Calculated properties

According to DFT (PBEsol), CuAg2SiTe4 in I-42m, #121 (+3% uniaxial strain along [001], other dimensions held) has a lowest optical phonon at the zone centre (negative if imaginary) of 49.09 cm⁻¹.
According to PET-OMAD-S (machine-learned potential), hafnium zirconium carbide (Hf2ZrC2) in R-3m, #166 has a lowest optical phonon at the zone centre (negative if imaginary) of 99.23 cm⁻¹.
According to hybrid DFT (HSE06), the Mn-Co-Zn compound MnCoZn4 in P4/mmm, #123 (remark: doubtful: the run may have ended in a false, metastable or unconverged electronic or spin state) has a lowest optical phonon at the zone centre (negative if imaginary) of -246.4 cm⁻¹.
At the PET-OMat-S (machine-learned potential) level, NbHfAsP in P6_3mc, #186 shows a lowest optical phonon at the zone centre (negative if imaginary) of 82.76 cm⁻¹.
At the DFT (r2SCAN) level, cesium potassium bromide (CsKBr2) in Fm-3m, #225 (on the lattice of RbKBr2) shows a lowest optical phonon at the zone centre (negative if imaginary) of 85.40 cm⁻¹, a mean electronic relative permittivity of 2.937, a long-wavelength refractive index (mean over directions) of 1.714 and a birefringence (extraordinary less ordinary index) of 0.000.
At the rVV10 level, TiWS3Te in P3m1, #156 shows a lowest optical phonon at the zone centre (negative if imaginary) of 28.42 cm⁻¹.
According to rev-vdW-DF2, Tl2SnSTe2 in P3m1 has a lowest optical phonon at the zone centre (negative if imaginary) of 38.41 cm⁻¹.
According to rVV10, hafnium titanium telluride (HfTi2Te6) in P-31m, #162 (-3% biaxial strain in the (0001) plane) has a lowest optical phonon at the zone centre (negative if imaginary) of 68.80 cm⁻¹.
According to hybrid DFT (HSE06), titanium niobium carbide (Ti7NbC4) in R3m, #160 has a lowest optical phonon at the zone centre (negative if imaginary) of 201.2 cm⁻¹.
At the EAM (force field) level, Ta2W3Ti2 in R-3m shows a lowest optical phonon at the zone centre (negative if imaginary) of 112.2 cm⁻¹.
At the DFT (PBEsol) level, SrMn2Sb2 in P-3m1 (remark: not the ground state) shows a lowest optical phonon at the zone centre (negative if imaginary) of 24.86 cm⁻¹.
According to MACE-MPA-0 (machine-learned potential), CaMgSeS in Amm2 (-3.6% uniaxial strain along [010], other dimensions held) has a lowest optical phonon at the zone centre (negative if imaginary) of -137.2 cm⁻¹.